{"compound": "VNbCSn", "space_group": "P-6m2", "system": "(11-20) surface, 4.7 Å film", "method": "r2SCAN meta-GGA", "near-Fermi-level density of states (DOS, window half-width ≈ 0.2 eV) [states/eV per atom]": 0.532}
{"compound": "HfGeO4", "space_group": "P21/c", "method": "DFT (PBEsol)", "CBM effective mass [m_e]": 0.42}
{"compound": "Ag4Cu", "space_group": "Cmcm", "method": "HSE06 hybrid DFT", "remark": "doubtful: it includes the strain energy of another functional's geometry", "ΔE_f [eV per atom]": 0.0}
{"compound": "LiAgSO4(100) surface", "space_group": "I-4", "system": "5.1-Å-thick slab", "method": "MS0", "calculated E_g [eV]": 3.3}
{"compound": "ordered Cs0.6Rb0.4I(100) surface", "space_group": "C2/m", "system": "15.3-Å-thick slab", "method": "HISS", "electron affinity (EA) [eV]": 1.7}
{"compound": "CdHgZnSe3", "space_group": "Cm", "system": "(010) surface, 10.5 Å film", "method": "PET-OMat-S (machine-learned potential)", "surface energy γ [J m⁻²]": 0.2}
{"compound": "Au2Ag(100) surface", "space_group": "Cmcm", "system": "6.1-Å-thick slab", "method": "EAM (force field)", "surface energy γ [J m⁻²]": 1.0}
{"compound": "Mg2Au3Bi(110) surface", "space_group": "P4/mmm", "system": "4.7-Å-thick slab", "method": "PET-OMat-S (machine-learned potential)", "surface energy γ [J m⁻²]": 0.6}
{"compound": "Y4GaAsS2", "space_group": "P2/m", "system": "S-site Cl (ClS) (site 2 of 2), 1/8 substitution", "method": "DFT-LDA", "remark": "doubtful: it includes the strain energy of another functional's geometry", "energy of substitution [eV]": 1.1}
{"compound": "AgCu3", "space_group": "Imma", "method": "DFT (PBEsol)", "remark": "without LO-TO splitting", "highest-frequency Γ mode without LO–TO splitting [1/cm]": 238}
{"compound": "Ca2TiPb3O10", "space_group": "P-1", "method": "DFT (PBEsol)", "CBM effective mass [m_e]": 0.31}
{"compound": "MgZn5O6", "space_group": "Pm", "system": "Ag substituting for Zn (site 3 of 5), 1 in 10", "method": "DFT (PBEsol)", "calculated largest energy gap near the Fermi level [eV]": 0.409, "calculated gap between the highest occupied and lowest unoccupied levels [eV]": 0.000}
{"compound": "SrPd2GaSi", "space_group": "P4/nmm", "system": "neutral Pd monovacancy (VPd) (4-fold site), periodic cell with 40 atoms", "method": "DFT (PBEsol)", "near-Fermi-level density of states (DOS, window half-width ≈ 0.4 eV) [states/eV per atom]": 0.549}
{"compound": "Mg2LaPd2", "space_group": "I4/mmm", "system": "La-site Sc (ScLa), 1/5 substitution", "method": "MACE-MPA-0 (machine-learned potential)", "energy of substitution [eV]": 0.9}
{"compound": "Cs2Ga3(101) surface", "space_group": "I4/mmm", "system": "17.3-Å-thick slab", "method": "PET-MAD-S 1.6 (machine-learned potential)", "surface energy γ [J m⁻²]": 0.2}
{"compound": "Rb2ScInBr6", "space_group": "R-3", "system": "neutral In interstitial, 30-atom cell", "method": "HSE06 hybrid DFT", "largest displacement of a host atom [Å]": 1.384}